Task: estimate the r2SCAN meta-GGA result for YPtGa5 (space group P4/mmm).
Answer: mean Bader basin volume (Y) 14.9 Å³, mean Bader basin volume (Pt) 23.1 Å³ and mean Bader basin volume (Ga) 18.2 Å³

Q: What does r2SCAN meta-GGA give for Hf3Zr3AlSb2 (space group P-62m)?
A: The mean Bader charge (Hf) is 0.85 e, the mean Bader charge (Zr) is 0.91 e, the mean Bader charge (Al) is -1.53 e and the mean Bader charge (Sb) is -1.87 e.

Task: estimate the HSE06 hybrid DFT result for LiTaIrAl (space group F-43m).
Answer: calculated band gap 1.06 eV

Task: estimate the r2SCAN+rVV10 result for CsCeBeSe4 (space group P21/m).
Answer: magnetisation 0.010 T and spin polarisation at Fermi level 76 %

Q: What does r2SCAN meta-GGA give for La2TiRh4P3 (space group P-4m2)?
A: The formation energy is -1.18 eV per atom.

Task: estimate the r2SCAN shifted to the HSE06 gap result for Ba3ScGa2O8 (space group C2/m).
Answer: refractive index at long wavelengths 1.94, electronic permittivity 3.75, refractive index at 589 nm 2.03, birefringence at long wavelengths 0.195, birefringence at 589 nm 0.329 and onset of direct absorption at 1 per μm 2.60 eV

Task: estimate the r2SCAN+SOC result for Y3O4Br (space group Cmcm).
Answer: valence spin splitting 0.00 meV, valence spin splitting coefficient α 0.00 eV Å, conduction spin splitting 0.00 meV and conduction spin splitting coefficient α 0.00 eV Å

Q: What does r2SCAN meta-GGA give for Rh2InAs (space group P21/c)?
A: The nearest neighbours (Rh–As) is 2.39 Å and the nearest neighbours (Rh–In) is 2.72 Å.

Task: estimate the r2SCAN shifted to the HSE06 gap result for LaLuCu2O2S2 (space group P4mm).
Answer: refractive index at 589 nm (across c) 2.75 and refractive index at 589 nm (along c) 2.58

Q: What does r2SCAN+rVV10 give for NaCa2PuTe4 (space group P2/m)?
A: The distance to the next valence band of its spin is 0.14 eV.

Task: estimate the r2SCAN meta-GGA result for ZrTi2Pd4P4 (space group Pm).
Answer: states at the Fermi level 0.16 per eV per atom

Task: estimate the r2SCAN meta-GGA result for HfNb2Pd5Pt4 (space group I4/mmm).
Answer: resistivity times mean free path along worst axis 27.4 ×10⁻¹⁶ Ω m²

Q: What does r2SCAN+rVV10 give for C16H26Cu2N4O12 (space group P-1)?
A: The energy above hull is 198 meV/atom, the cohesive energy is 4.58 eV/atom and the density is 1.85 g/cm³.

Task: estimate the r2SCAN meta-GGA result for NiCu8 (space group I4/mmm).
Answer: nearest neighbours (Cu–Cu) 2.50 Å and nearest neighbours (Ni–Cu) 2.51 Å

Task: estimate the r2SCAN meta-GGA result for CeNiRu2B2 (space group Cmmm).
Answer: unscreened plasma energy of free electrons 3.39 eV, least unscreened plasma energy over polarisations 2.94 eV, lowest plasmon 13.22 eV, sunlight absorbed by an opaque piece 43 %, daylight through a 10 nm film 18 % and width of hyperbolic range 0.00 eV

Task: estimate the r2SCAN meta-GGA result for NdIr2B2 (space group Fddd) (remark: metallic, and in good metals electrons carry most of the heat).
Answer: bulk over shear modulus 3.59, longitudinal sound speed 4.80 km/s, transverse sound speed 2.16 km/s, mean sound speed 2.44 km/s, Debye temperature 294 K and minimum lattice thermal conductivity 0.83 W/(m K)

Q: What does r2SCAN+rVV10 give for Rb2K2OCl2 (space group I4/mmm)?
A: The distance to the next valence band is 0.00 eV.

Task: estimate the r2SCAN meta-GGA result for CaRh2Ga5 (space group Immm).
Answer: resistivity times mean free path along worst axis 21.0 ×10⁻¹⁶ Ω m²

Q: What does r2SCAN meta-GGA give for FeNiRuAl (space group F-43m)?
A: The nearest neighbours (Fe–Ni) is 2.53 Å, the nearest neighbours (Fe–Ru) is 2.53 Å and the nearest neighbours (Ni–Al) is 2.53 Å.

Task: estimate the r2SCAN meta-GGA result for Ba2SrAl2Sn2 (space group Immm).
Answer: states at Fermi level with spin-orbit coupling 0.32 per eV per atom

Task: estimate the HSE06 hybrid DFT result for Fe3O2F4 (space group Pm).
Answer: calculated least direct gap 1.89 eV

Q: What does r2SCAN+rVV10 give for InTe2Se (space group P21/m)?
A: The interband ε2 (3 eV) is 5.7 and the interband ε2 (5 eV) is 5.3.

Q: What does r2SCAN meta-GGA give for PdSbS (space group Pca21)?
A: The states at the Fermi level per eV per atom of its element (Pd 4d) is 0.53, the states at the Fermi level per eV per atom of its element (Sb 5s) is 0.14, the states at the Fermi level per eV per atom of its element (Sb 5p) is 0.33 and the states at the Fermi level per eV per atom of its element (S 3p) is 0.46.

Q: What does r2SCAN+rVV10 give for Cs2Rb2BeAs2 (space group R-3m)?
A: The energy above hull is 2 meV/atom, the cohesive energy is 2.44 eV/atom and the density is 3.53 g/cm³.